Computed values

tetragonal NiPdCu₂ (space group P4/mmm)
functional: r²SCAN
real dielectric function ε1(633 nm): -11
imaginary part of the dielectric constant at a wavelength of 633 nm: 19